compound & space group & system & functional & remark & result \\
\hline
ordered Sc0.25Ga0.5Al0.25N & Cm, monoclinic & - & LDA & - & hole mass (harmonic mean over directions) 0.430 m_e \\
SnSi3O8 & P3m1 & - & PBE & - & hole mass (harmonic mean over directions) 2.165 m_e \\
GaAlAs2 & P3m1 & +2.4% biaxial strain in the (0001) plane & r2SCAN & doubtful & hole mass (harmonic mean over directions) 0.180 m_e \\
ordered PbZr0.5Ti0.5O3 & Pmm2, orthorhombic & [001] axis strained by +2%, remaining dimensions unchanged & PBE & doubtful & hole mass (harmonic mean over directions) 0.599 m_e \\
monoclinic HfO2 & P21/c, monoclinic & +1.8% [001]/[010] shear strain & PBE & - & hole mass (harmonic mean over directions) 2.442 m_e; energy relative to the unstrained cell 1.075 meV/atom; shear stress 1.637 GPa \\
Ag2ScAlO4 & P-3m1 & - & PBE & doubtful & hole mass (harmonic mean over directions) 0.808 m_e \\
TiGeSi2O8 & Imm2, orthorhombic & - & r2SCAN & - & hole mass (harmonic mean over directions) 1.443 m_e \\
α-Si3N4 & P31c & - & PBE & doubtful & hole mass (harmonic mean over directions) 1.418 m_e \\
ordered Cd0.25Mg0.75O & P3m1, trigonal & +1.8% [0001]/[11-20] shear strain & PBE & - & hole mass (harmonic mean over directions) 1.198 m_e; energy relative to the unstrained cell 0.463 meV/atom; shear stress 0.618 GPa \\
Al3YO6 & R3, rhombohedral & +2.4% strain applied along the [0001] axis & PBEsol & doubtful & hole mass (harmonic mean over directions) 2.104 m_e \\
SnTiPb2O6 & Pmm2, orthorhombic & +1% strain applied along the [100] axis & PBE & - & hole mass (harmonic mean over directions) 0.622 m_e; energy relative to the unstrained cell 0.474 meV/atom; uniaxial stress, positive in tension 1.177 GPa \\
ordered In0.25Ga0.75P0.5As0.5 & Pmm2, orthorhombic & under biaxial strain of +0.5% in the (001) plane & GLLB-SC & - & hole mass (harmonic mean over directions) 0.165 m_e \\
ordered Si0.5Ge0.5 & R-3m, rhombohedral & - & PBEsol & - & hole mass (harmonic mean over directions) 0.152 m_e \\
ZrGeO4 & Pmn21, orthorhombic & under biaxial strain of -1.5% in the (100) plane & PBE & - & hole mass (harmonic mean over directions) 1.807 m_e; energy relative to the unstrained cell 5.686 meV/atom; mean in-plane stress, positive in tension -5.208 GPa \\
AlB3P4 & P-43m, cubic & +4.5% strain applied along the [111] axis & PBE & - & hole mass (harmonic mean over directions) 0.309 m_e \\
ordered Hf0.25Ti0.75O2 & Cm, monoclinic & -1.5% biaxial strain parallel to (100), zero out-of-plane strain & PW91 & doubtful & hole mass (harmonic mean over directions) 4.445 m_e \\